First-principles data

## Mg3Pd2CuIn3 (P-62m)
r²SCAN results
4d-projected electron count per Pd site in the occupied bands: 9.5
normalized first moment of the occupied Pd 4d projected density of states about E_F: -3.05 eV
3d-projected electron count per Cu site in the occupied bands: 9.7
normalized first moment of the occupied Cu 3d projected density of states about E_F: -3.47 eV
5s-projected electron count per In site in the occupied bands: 1.4
normalized first moment of the occupied In 5s projected density of states about E_F: -5.73 eV

## EuBiW2O9 (Pnma)
r²SCAN results
5d-projected electron count per Eu site in the occupied bands: 1.1
normalized first moment of the occupied Eu 5d projected density of states about the VBM: -3.51 eV
4f-projected electron count per Eu site in the occupied bands: 6.2
normalized first moment of the occupied Eu 4f projected density of states about the VBM: -1.18 eV
6s-projected electron count per Bi site in the occupied bands: 1.8
normalized first moment of the occupied Bi 6s projected density of states about the VBM: -7.89 eV

## Na2Si3O7·H2O (P21/c)
r²SCAN results
1s-projected electron count per H site in the occupied bands: 0.4
normalized first moment of the occupied H 1s projected density of states about the VBM: -6.11 eV
3p-projected electron count per Si site in the occupied bands: 0.9
normalized first moment of the occupied Si 3p projected density of states about the VBM: -4.59 eV
2p-projected electron count per O site in the occupied bands: 5.2
normalized first moment of the occupied O 2p projected density of states about the VBM: -2.71 eV

## Pd6Ge2Si (P-62m)
r²SCAN results
3p-projected electron count per Si site in the occupied bands: 2.7
normalized first moment of the occupied Si 3p projected density of states about E_F: -4.65 eV

## Ba2Au4In3Ga (P-4m2)
r²SCAN results
5p-projected electron count per Ba site in the occupied bands: 6.0
normalized first moment of the occupied Ba 5p projected density of states about E_F: -13.75 eV
5d-projected electron count per Au site in the occupied bands: 9.6
normalized first moment of the occupied Au 5d projected density of states about E_F: -4.73 eV
5s-projected electron count per In site in the occupied bands: 1.5
normalized first moment of the occupied In 5s projected density of states about E_F: -5.44 eV

## Cs4TeClF (P21/m)
r2SCAN+rVV10 results
5p-projected electron count per Cs site in the occupied bands: 5.9
normalized first moment of the occupied Cs 5p projected density of states about the VBM: -8.74 eV
5s-projected electron count per Te site in the occupied bands: 1.8
normalized first moment of the occupied Te 5s projected density of states about the VBM: -8.81 eV
5p-projected electron count per Te site in the occupied bands: 5.4
normalized first moment of the occupied Te 5p projected density of states about the VBM: -0.34 eV

## LiLaPu2N4 (Cmcm)
r²SCAN results
5f-projected electron count per Pu site in the occupied bands: 4.9
normalized first moment of the occupied Pu 5f projected density of states about E_F: -1.64 eV
2p-projected electron count per N site in the occupied bands: 3.9
normalized first moment of the occupied N 2p projected density of states about E_F: -3.08 eV

## SrZn2Ga2 (I4/mmm)
r²SCAN results
3d-projected electron count per Zn site in the occupied bands: 10
normalized first moment of the occupied Zn 3d projected density of states about E_F: -7.40 eV
4s-projected electron count per Ga site in the occupied bands: 1.5
normalized first moment of the occupied Ga 4s projected density of states about E_F: -6.38 eV
4p-projected electron count per Ga site in the occupied bands: 3.1
normalized first moment of the occupied Ga 4p projected density of states about E_F: -2.38 eV

## C22H28N2NiO10 (P-1)
r2SCAN+rVV10 results
2p-projected electron count per C site in the occupied bands: 2.7
normalized first moment of the occupied C 2p projected density of states about the VBM: -5.26 eV
2p-projected electron count per O site in the occupied bands: 4.8
normalized first moment of the occupied O 2p projected density of states about the VBM: -4.31 eV

## ZnSnSi2O6 (C2/c)
r²SCAN results
3d-projected electron count per Zn site in the occupied bands: 9.9
normalized first moment of the occupied Zn 3d projected density of states about the VBM: -5.48 eV
5s-projected electron count per Sn site in the occupied bands: 1.6
normalized first moment of the occupied Sn 5s projected density of states about the VBM: -3.65 eV
5p-projected electron count per Sn site in the occupied bands: 1.1
normalized first moment of the occupied Sn 5p projected density of states about the VBM: -3.59 eV

## LaMgCo (Cmcm)
r²SCAN results
5d-projected electron count per La site in the occupied bands: 2.6
normalized first moment of the occupied La 5d projected density of states about E_F: -1.85 eV
4f-projected electron count per La site in the occupied bands: 0.2
normalized first moment of the occupied La 4f projected density of states about E_F: -1.29 eV
3d-projected electron count per Co site in the occupied bands: 7.8
normalized first moment of the occupied Co 3d projected density of states about E_F: -2.18 eV

## Hf3Ag (Pm-3n)
r²SCAN results
5d-projected electron count per Hf site in the occupied bands: 3.1
normalized first moment of the occupied Hf 5d projected density of states about E_F: -1.38 eV
4d-projected electron count per Ag site in the occupied bands: 9.6
normalized first moment of the occupied Ag 4d projected density of states about E_F: -5.34 eV

## Ta2IrSi2 (C2/m)
r²SCAN results
5d-projected electron count per Ta site in the occupied bands: 4.1
normalized first moment of the occupied Ta 5d projected density of states about E_F: -2.96 eV
5d-projected electron count per Ir site in the occupied bands: 8.1
normalized first moment of the occupied Ir 5d projected density of states about E_F: -4.13 eV
3p-projected electron count per Si site in the occupied bands: 2.9
normalized first moment of the occupied Si 3p projected density of states about E_F: -4.92 eV

## Ag2AuGe (F-43m)
r²SCAN results
4p-projected electron count per Ge site in the occupied bands: 3.1
normalized first moment of the occupied Ge 4p projected density of states about E_F: -3.71 eV

## Ga2ThCl6 (P21/c)
r2SCAN+rVV10 results
4s-projected electron count per Ga site in the occupied bands: 1.9
normalized first moment of the occupied Ga 4s projected density of states about the VBM: -2.09 eV
4p-projected electron count per Ga site in the occupied bands: 0.8
6d-projected electron count per Th site in the occupied bands: 2.0
5f-projected electron count per Th site in the occupied bands: 0.6
normalized first moment of the occupied Th 5f projected density of states about the VBM: -1.73 eV

## CaGa2Cl8 (C2/c)
r2SCAN+rVV10 results
4s-projected electron count per Ga site in the occupied bands: 0.8
normalized first moment of the occupied Ga 4s projected density of states about the VBM: -7.63 eV
4p-projected electron count per Ga site in the occupied bands: 1.5
3p-projected electron count per Cl site in the occupied bands: 5.5
normalized first moment of the occupied Cl 3p projected density of states about the VBM: -1.35 eV

## Ba2Pt4SnBi3 (P-4m2)
r2SCAN+rVV10 results
5p-projected electron count per Ba site in the occupied bands: 6.0
normalized first moment of the occupied Ba 5p projected density of states about E_F: -13.63 eV
5d-projected electron count per Pt site in the occupied bands: 9.2
normalized first moment of the occupied Pt 5d projected density of states about E_F: -3.16 eV
5s-projected electron count per Sn site in the occupied bands: 1.6
normalized first moment of the occupied Sn 5s projected density of states about E_F: -7.48 eV

## Pd3Cu2Ag (P4/mmm)
r²SCAN results
4d-projected electron count per Pd site in the occupied bands: 9.5
normalized first moment of the occupied Pd 4d projected density of states about E_F: -2.35 eV
3d-projected electron count per Cu site in the occupied bands: 9.8
normalized first moment of the occupied Cu 3d projected density of states about E_F: -2.08 eV
4d-projected electron count per Ag site in the occupied bands: 9.8
normalized first moment of the occupied Ag 4d projected density of states about E_F: -4.33 eV

## YMg2Pt (Cmcm)
r²SCAN results
4d-projected electron count per Y site in the occupied bands: 2.4
normalized first moment of the occupied Y 4d projected density of states about E_F: -2.09 eV
5d-projected electron count per Pt site in the occupied bands: 9.3
normalized first moment of the occupied Pt 5d projected density of states about E_F: -3.57 eV

## Chevrel phase LiMo6Se8
r²SCAN results
4d-projected electron count per Mo site in the occupied bands: 5.2
normalized first moment of the occupied Mo 4d projected density of states about E_F: -2.46 eV
4p-projected electron count per Se site in the occupied bands: 4.4
normalized first moment of the occupied Se 4p projected density of states about E_F: -3.25 eV

## BaCdGeS4 (Fdd2)
r2SCAN+rVV10 results
4p-projected electron count per Ge site in the occupied bands: 2.2
3p-projected electron count per S site in the occupied bands: 4.9
normalized first moment of the occupied S 3p projected density of states about the VBM: -1.56 eV

## KCuMoCl6 (C2/c)
r2SCAN+U+rVV10 results
3p-projected electron count per Cl site in the occupied bands: 5.5
normalized first moment of the occupied Cl 3p projected density of states about the VBM: -2.55 eV

## LaPd9Au3 (C2/m)
r²SCAN results
5d-projected electron count per Au site in the occupied bands: 9.7
normalized first moment of the occupied Au 5d projected density of states about E_F: -4.37 eV

## Pd2AgAu3 (Fddd)
r²SCAN results
4d-projected electron count per Pd site in the occupied bands: 9.5
normalized first moment of the occupied Pd 4d projected density of states about E_F: -2.12 eV
4d-projected electron count per Ag site in the occupied bands: 9.9
normalized first moment of the occupied Ag 4d projected density of states about E_F: -4.42 eV
5d-projected electron count per Au site in the occupied bands: 9.8
normalized first moment of the occupied Au 5d projected density of states about E_F: -4.12 eV

## Ni5Te4 (I4/m)
r²SCAN results
3d-projected electron count per Ni site in the occupied bands: 8.9
normalized first moment of the occupied Ni 3d projected density of states about E_F: -1.95 eV
5s-projected electron count per Te site in the occupied bands: 1.9
normalized first moment of the occupied Te 5s projected density of states about E_F: -12.28 eV
5p-projected electron count per Te site in the occupied bands: 4.3
normalized first moment of the occupied Te 5p projected density of states about E_F: -4.32 eV

## Sc2GeS (R-3m)
r²SCAN results
3p-projected electron count per S site in the occupied bands: 4.8
normalized first moment of the occupied S 3p projected density of states about E_F: -4.71 eV

## argyrodite Li6O(PO4)Cl
r²SCAN results
3p-projected electron count per P site in the occupied bands: 1.1
normalized first moment of the occupied P 3p projected density of states about the VBM: -5.28 eV
2p-projected electron count per O site in the occupied bands: 5.2
normalized first moment of the occupied O 2p projected density of states about the VBM: -2.36 eV
3p-projected electron count per Cl site in the occupied bands: 5.7
normalized first moment of the occupied Cl 3p projected density of states about the VBM: -1.39 eV

## K2RaPb4 (C2/c)
r²SCAN results
3p-projected electron count per K site in the occupied bands: 6.0
normalized first moment of the occupied K 3p projected density of states about E_F: -15.62 eV
6s-projected electron count per Pb site in the occupied bands: 1.7
normalized first moment of the occupied Pb 6s projected density of states about E_F: -8.26 eV
6p-projected electron count per Pb site in the occupied bands: 2.9
normalized first moment of the occupied Pb 6p projected density of states about E_F: -1.65 eV

## Ba8Ag2In3 (Cmmm)
r²SCAN results
5p-projected electron count per Ba site in the occupied bands: 6.0
normalized first moment of the occupied Ba 5p projected density of states about E_F: -14.55 eV
4d-projected electron count per Ag site in the occupied bands: 9.9
normalized first moment of the occupied Ag 4d projected density of states about E_F: -4.94 eV
5s-projected electron count per In site in the occupied bands: 1.7
normalized first moment of the occupied In 5s projected density of states about E_F: -5.00 eV

## Lu3Os (Pnma)
r²SCAN results
5d-projected electron count per Lu site in the occupied bands: 2.0
normalized first moment of the occupied Lu 5d projected density of states about E_F: -2.03 eV
4f-projected electron count per Lu site in the occupied bands: 14
normalized first moment of the occupied Lu 4f projected density of states about E_F: -4.84 eV
5d-projected electron count per Os site in the occupied bands: 7.3
normalized first moment of the occupied Os 5d projected density of states about E_F: -2.26 eV

## InGa4Sb5 (R3m)
r2SCAN+rVV10 results
5s-projected electron count per In site in the occupied bands: 1.1
normalized first moment of the occupied In 5s projected density of states about the VBM: -6.26 eV
5p-projected electron count per In site in the occupied bands: 1.9
4s-projected electron count per Ga site in the occupied bands: 1.2
normalized first moment of the occupied Ga 4s projected density of states about the VBM: -7.12 eV
4p-projected electron count per Ga site in the occupied bands: 2.0

## Ba2Pt4Zn3Ga (P-4m2)
r²SCAN results
4s-projected electron count per Ga site in the occupied bands: 1.5
normalized first moment of the occupied Ga 4s projected density of states about E_F: -6.32 eV
4p-projected electron count per Ga site in the occupied bands: 2.4
normalized first moment of the occupied Ga 4p projected density of states about E_F: -3.47 eV